Computed values

crystal	system	method	remark	result
O vacancy with added S near the amorphous Al2O3/amorphous InGaZnO4 interface	at a depth of 0.2 Å in amorphous InGaZnO4 from interface 1	HISS	one site in one model; the passivant doesn't stay bonded at the defect; the defect moves or rebonds away from this site; includes a wider rearrangement of the stack; an unsure charge correction; its depth differs with its charge; the same calculation in HSE06 missed its lab check	Et − Ev (+6/+4), a-InGaZnO4 2.53 eV
interstitial N near the a-SiO2/a-InGaZnO4 interface	1.8 Å into the amorphous InGaZnO4 from interface 2, bonded to 1 Ga + 2 O at charge +3, bonded to 1 In + 1 O + 1 Si + 1 Zn at charge -1	DFT-HSE06	one site in one model; the glass itself may hold the carrier; this method missed its lab check	Et − Ev (+1/0), a-InGaZnO4 1.91 eV; separation between the amorphous InGaZnO4 conduction-band edge and the +1/0 trap level, EC − Et 0.72 eV; Et − Ev (+1/0), a-SiO2 3.07 eV; separation between the amorphous SiO2 conduction-band edge and the +1/0 trap level, EC − Et 4.40 eV